First-principles data

When a metal with a share of the trapped electrons at an O vacancy (charge 0) in amorphous oxide with a metal composition of In:Ga:Zn = 3:1:1 is calculated with HSE06 ΔSCF on r²SCAN geometries (remark: not checked against measurements; a learned potential made the glass; some sites may ionize in a larger cell; some sites include a lasting rearrangement of the glass), the average Ga 2p chemical shift at 11 gallium sites from the mean gallium binding energy in the defect-free film is -0.26 eV, the Ga 2p BE shift vs. the defect-free film's Ga mean (lowest of 11 Ga sites) is -0.72 eV, the shift in Ga 2p core-electron binding energy (ΔCEBE) from the Ga average of the film without defects, maximum of 11 gallium sites is 0.39 eV, the Ga 2p binding energy shift scatter (1σ, 11 sites where the selected atom is Ga) is 0.36 eV, the Ga 2p BE shift vs. the defect-free film's Ga mean (average of the 7 sites with 3 O as bonded neighbors) is -0.40 eV and the Ga 2p BE shift vs. the defect-free film's Ga mean (average of the 4 sites with 4 O as bonded neighbors) is -0.01 eV.
When a Ga atom (neighbours O at 1.81, 1.85, 1.87 and 1.88 Å; nearest metal Ga at 2.79 Å; 3.96 Å from the defect) at an O vacancy (charge +2; the missing O was bonded to 1 In and 2 Ga; nearest metals In at 2.2 Å, Ga at 2.4 Å, Ga at 2.8 Å, Ga at 2.9 Å and Zn at 3.0 Å) in amorphous oxide with a metal composition of In:Ga:Zn = 1:3:2 is calculated with LAK ΔSCF on r²SCAN geometries (remark: not checked against measurements; a learned potential made the glass; without the cell's charged background, about 0.2 eV higher per unit of positive charge), the EB(Ga 2p) − ⟨EB(Ga 2p, defect-free film)⟩ is 0.72 eV.
We ran PBEsol ΔSCF on r²SCAN geometries on the lithium interstitial paired with a nitrogen-for-oxygen substitution (Liᵢ–N_O) in monoclinic Ga₂O₃ (charge 0, on the O site with 4 Ga at 1.87 to 2.07 Å, atom: Ga with 5 O at 1.89 to 2.20 Å, 1 N at 1.91 Å and 1 Li at 2.30 Å, 1.9 Å from the defect) (remark: such values missed their lab check, which had only other elements) and found that its Ga 2p core-level shift relative to the same site in the perfect crystal is -0.13 eV and its Ga 2p XPS chemical shift vs. the mean of all gallium sites in the defect-free crystal is -0.20 eV.
We ran LAK ΔSCF on r²SCAN geometries on a Ga atom (with a share of the trapped electrons; neighbours O at 1.87, 1.92 and 1.93 Å; nearest metal Ga at 2.52 Å; 1.55 Å from the defect) at an O vacancy (charge 0; the missing O was bonded to 2 Ga and 1 Zn; nearest metals Ga at 1.5 Å, Ga at 1.6 Å, Zn at 2.4 Å, Zn at 3.1 Å and Ga at 3.2 Å) in Ga-Zn-O in the amorphous phase (Ga:Zn at. ratio 2:1) (remark: not checked against measurements; a learned potential made the glass) and found that its EB(Ga 2p) − ⟨EB(Ga 2p, defect-free film)⟩ is -0.52 eV.
We ran HSE06 ΔSCF on r²SCAN geometries on the nearest metal to an H on metal at an O vacancy holding one H (charge -1; with two electrons trapped on metals) in amorphous oxide with a metal composition of In:Ga:Zn = 1:4:1 (remark: not checked against measurements; a learned potential made the glass; without the cell's charged background, about 0.2 eV higher per unit of positive charge; some sites may ionize in a larger cell; some sites include a lasting rearrangement of the glass; most sites are probably less stable than at charge +1) and found that its average Ga 2p chemical shift at 19 gallium sites from the mean gallium binding energy in the defect-free film is -0.29 eV, its Ga 2p BE shift vs. the defect-free film's Ga mean (lowest of 19 Ga sites) is -0.79 eV, its shift in Ga 2p core-electron binding energy (ΔCEBE) from the Ga average of the film without defects, maximum of 19 gallium sites is 0.35 eV, its mean Ga 2p binding-energy shift of the 13 sites coordinated by 3 O and 1 H, referenced to the mean for Ga in the defect-free film is -0.25 eV, its mean Ga 2p binding-energy shift of the 6 sites coordinated by 4 O and 1 H, referenced to the mean for Ga in the defect-free film is -0.37 eV and its average Zn 2p chemical shift at 6 zinc sites from the mean zinc binding energy in the defect-free film is -0.01 eV.
When a Ga atom (neighbours O at 1.80, 1.84, 1.86 and 1.86 Å; nearest metal Ga at 2.96 Å) in amorphous In-Ga-Zn oxide (In:Ga:Zn = 2:3:1) (defect-free, quenched sample 7) is calculated with r²SCAN ΔSCF (remark: not checked against measurements; a learned potential made the glass), the EB(Ga 2p) − ⟨EB(Ga 2p, defect-free film)⟩ is -0.26 eV.
When the nearest metal to an H on metal at an O vacancy holding one H (charge -1; with two electrons trapped on metals) in amorphous In-Ga-Zn oxide (In:Ga:Zn = 4:1:1) is calculated with LAK ΔSCF on r²SCAN geometries (remark: not checked against measurements; a learned potential made the glass; without the cell's charged background, about 0.2 eV higher per unit of positive charge; most sites may ionize in a larger cell; some sites aren't minima in HSE06; most sites are probably less stable than at charge +1), the average Ga 2p chemical shift at 4 gallium sites from the mean gallium binding energy in the defect-free film is -0.12 eV, the Ga 2p BE shift vs. the defect-free film's Ga mean (lowest of 4 Ga sites) is -0.23 eV and the shift in Ga 2p core-electron binding energy (ΔCEBE) from the Ga average of the film without defects, maximum of 4 gallium sites is -0.05 eV.
We ran LAK ΔSCF on r²SCAN geometries on a Ga atom (neighbours O at 1.86, 1.88, 1.93 and 2.17 Å; H at 1.63 Å; nearest metal Zn at 2.89 Å; 1.63 Å from the defect) at an O vacancy holding one H (charge -1; as H on metal; the missing O was bonded to 1 In, 1 Ga and 2 Zn; nearest metals Zn at 1.6 Å, Zn at 1.8 Å, Ga at 2.2 Å, In at 2.3 Å and Zn at 2.6 Å) in amorphous In-Ga-Zn oxide (In:Ga:Zn = 1:3:6) (remark: not checked against measurements; a learned potential made the glass; it may ionize in a larger cell; metals trap two of the electrons, and in HSE06 such forms are almost never as stable as charge +1; without the cell's charged background, about 0.2 eV higher per unit of positive charge) and found that its EB(Ga 2p) − ⟨EB(Ga 2p, defect-free film)⟩ is -0.31 eV.